Simulation summary

| compound | functional | remark | top optical phonon [cm⁻¹] |
|---|---|---|---|
| D022 Ni3W | PET-OMat-S (machine-learned potential) | without LO-TO splitting | 256 |